Computed values

With r²SCAN+rVV10, we obtain for layered hexagonal ZnO alloyed with Mg (50% of the cation sublattice), flat layers imposed (+2% biaxial strain relative to the wurtzite phase's (0001) plane, one Zn₂₄Mg₂₄O₄₈ SQS cell) (remark: the same calculation in HSE06 missed its lab check) a calculated electronic band gap (counting any defect levels) of 2.59 eV.

With HSE06 on r²SCAN+rVV10 geometries, we obtain for ZrO₂ in the polar orthorhombic Pca2_1 structure with Ca replacing 3.12% of the cations and O vacancies on 1.56% (compensating) and 1.56% (uncompensated) of the O sites (unstressed, disorder represented by a single Zr₃₁CaO₆₂ quasirandom cell) (remark: not checked against measurements) a calculated electronic band gap (counting any defect levels) of 2.28 eV.

With HSE06 on r²SCAN+rVV10 geometries, we obtain for magnesium-doped HfO₂ in the polar Pca2_1 phase, Mg on 3.12% of cation sites with compensating V_O on 1.56% of O sites ((111) film under +2% biaxial strain, one quasirandom Hf₃₁MgO₆₃ supercell, lowest of the unconstrained polarization-reversal paths found, 32 f.u. reversed) a calculated electronic band gap (at the transition state) of 5.62 eV.

With HSE, we obtain for wurtzite AlN with Mg on 8.33% of the cation sites and Si on 8.33% of the cation sites (stress-free, one quasi-random Al40Mg4Si4N48 cell) (remark: this method missed its lab check) a calculated electronic band gap (counting any defect levels) of 4.97 eV.

With HSE06 on r²SCAN+rVV10 geometries, we obtain for La-doped zinc-blende Al₀.₈₃Sc₀.₁₇N (8.33% of cations replaced) (unstressed, disorder represented by a single Al₃₆Sc₈La₄N₄₈ quasirandom cell) (remark: this method missed its lab check) a calculated electronic band gap (counting any defect levels) of 3.69 eV.

Calculations on non-polar orthorhombic (Pbcn) Hf0.5Zr0.5O2 with Sn on 6.25% of the cation sites (stress-free, one quasi-random Hf15Zr15Sn2O64 cell) with HSE06 on r²SCAN+rVV10 geometries (remark: not checked against measurements) yield a calculated electronic band gap (counting any defect levels) of 5.93 eV.

Calculations on Zn and Ta co-doped wurtzite AlN (25% and 12.5% of cation sites, respectively) (fully relaxed, one Al₃₀Zn₁₂Ta₆N₄₈ SQS, uniform switching through the layered hexagonal (P6_3/mmc) structure) with HSE06 on r²SCAN+rVV10 geometries yield a calculated electronic band gap (at the transition state) of 1.86 eV.

With LDA, we obtain for tetragonal (P42/nmc) HfO₂ doped with 12.5 at.% Ti (cation basis) (epitaxially strained to the (111) plane of the polar phase at -2% biaxial strain, in its own lowest-energy orientation, single Hf₂₈Ti₄O₆₄ SQS) (remark: not checked against measurements; the tetragonal cell is distorted, and is tetragonal only on average) a calculated electronic band gap (counting any defect levels) of 3.07 eV.

Calculations on layered hexagonal AlN alloyed with B (6.25% of the cation sublattice), flat layers imposed (unstressed, disorder represented by a single Al₄₅B₃N₄₈ quasirandom cell) with HSE06 on r²SCAN+rVV10 geometries (remark: this method missed its lab check) yield a calculated electronic band gap (counting any defect levels) of 4.42 eV.

With r²SCAN+rVV10, we obtain for charge-compensated Mg-doped tetragonal ZrO₂ (P42/nmc) with Mg on 6.25% of cation sites and vacancies on 3.12% of O sites (epitaxially strained to the (001) plane of the polar phase at 0% biaxial strain, in its own lowest-energy orientation, single Zr₃₀Mg₂O₆₂ SQS) (remark: not checked against measurements; the tetragonal cell is distorted, and is tetragonal only on average) a calculated electronic band gap (counting any defect levels) of 4.44 eV.

With LDA, we obtain for planar-constrained hexagonal h-GaN with 8.33% of the cations replaced by Zn and 8.33% by Si (unstressed, disorder represented by a single Ga₄₀Zn₄Si₄N₄₈ quasirandom cell) (remark: the same calculation in HSE06 missed its lab check) a calculated electronic band gap (counting any defect levels) of 1.68 eV.

With HSE06 on r²SCAN+rVV10 geometries, we obtain for anatase GeO2 (stress-free, space group I41/amd) (remark: not checked against measurements) a calculated electronic band gap of 4.53 eV.

With HSE06 on r²SCAN+rVV10 geometries, we obtain for layered hexagonal Al₀.₈₃Sc₀.₁₇N alloyed with Ga (33.3% of the cation sublattice), flat layers imposed (unstressed, disorder represented by a single Al₂₄Ga₁₆Sc₈N₄₈ quasirandom cell) (remark: this method missed its lab check) a calculated electronic band gap (counting any defect levels) of 3.54 eV.

With r²SCAN, we obtain for La,F-codoped t-Hf₀.₅Zr₀.₅O₂ (P42/nmc) with 12.5% La on the cation sublattice and 6.25% F on the anion sublattice (unstressed, disorder represented by a single Hf₁₄Zr₁₄La₄O₆₀F₄ quasirandom cell) (remark: not checked against measurements; the tetragonal cell is distorted, and is tetragonal only on average) a calculated electronic band gap (counting any defect levels) of 4.56 eV.

Calculations on tetragonal (P42/nmc) HfO₂ doped with 6.25 at.% Si (cation basis) (epitaxially strained to the (001) plane of the polar phase at -1% biaxial strain, in its own lowest-energy orientation, single Hf₃₀Si₂O₆₄ SQS) with HSE06 on r²SCAN+rVV10 geometries (remark: not checked against measurements; the tetragonal cell is distorted, and is tetragonal only on average) yield a calculated electronic band gap (counting any defect levels) of 6.14 eV.

With rev-vdW-DF2 with spin-orbit coupling, we obtain for a bilayer of α-In2Se3-type Ga2S3 (fourfold side down) on α-In2Se3-type Ga2S3 (fourfold side up) in AcBbA CbBaC stacking (anion positions in capital letters, lowest atomic plane first) (remark: not checked against measurements) a calculated electronic band gap of 1.49 eV.

With HSE, we obtain for scandium-doped HfO₂ in the polar Pca2_1 phase, Sc on 18.8% of cation sites with compensating V_O on 4.69% of O sites (unstressed, disorder represented by a single Hf₂₆Sc₆O₆₁ quasirandom cell) (remark: not checked against measurements; the polar phase is strongly distorted; a more distorted form of the stress-free polar phase is lower) a calculated electronic band gap (counting any defect levels) of 5.48 eV.

Calculations on charge-compensated In-doped tetragonal HfO₂ (P42/nmc) with In on 18.8% of cation sites and vacancies on 4.69% of O sites (unstressed, disorder represented by a single Hf₂₆In₆O₆₁ quasirandom cell) with GGA-PBEsol (remark: not checked against measurements; the tetragonal cell is distorted, and is tetragonal only on average) yield a calculated electronic band gap (counting any defect levels) of 2.96 eV.

With HSE, we obtain for B and Gd co-doped wurtzite AlN (8.33% and 8.33% of cation sites, respectively) (unstressed, disorder represented by a single Al₄₀B₄Gd₄N₄₈ quasirandom cell) (remark: this method missed its lab check; 4f levels left out) a calculated electronic band gap (counting any defect levels) of 4.58 eV.

Calculations on HfO₂ in the polar orthorhombic Pca2_1 phase ((001) growth plane, 0% biaxial strain) with HSE06 on r²SCAN+rVV10 geometries (remark: not checked against measurements) yield a calculated electronic band gap of 6.15 eV.

Calculations on wurtzite ZnO with Mg on 33.3% of the cation sites ((0001) film at -2% biaxial strain, one quasi-random Zn32Mg16O48 cell) with HSE06 on r²SCAN+rVV10 geometries (remark: this method missed its lab check) yield a calculated electronic band gap (counting any defect levels) of 3.32 eV.

With HSE06 on r²SCAN+rVV10 geometries, we obtain for monoclinic (P21/c) ZrO2 with Ca on 3.12% of the cation sites and compensating vacancies on 1.56% of the O sites (clamped to the polar phase's (111) plane at +2% biaxial strain, in its own lowest orientation, one quasi-random Zr31CaO63 cell) (remark: not checked against measurements) a calculated electronic band gap (counting any defect levels) of 5.12 eV.

Calculations on TiO₂ (α-PbO₂ prototype, 8 f.u.) with 2 Ga-for-Ti and 1 Mo-for-Ti substitutions (lowest-energy configuration found, zero stress, space group C2) with HSE06 on r²SCAN+rVV10 geometries (remark: not checked against measurements; the α-PbO2-type cell's phonons weren't tested) yield a calculated electronic band gap of 3.59 eV.

Calculations on Y- and Nb-codoped o-HfO₂ (Pca2₁), Y at 6.25% and Nb at 6.25% of the cation sublattice (zero pressure, single Hf₂₈Y₂Nb₂O₆₄ SQS realization, lowest switching path found with all atoms free to move independently, 32 f.u.) with HSE06 on r²SCAN+rVV10 geometries yield a calculated electronic band gap (at the transition state) of 4.63 eV.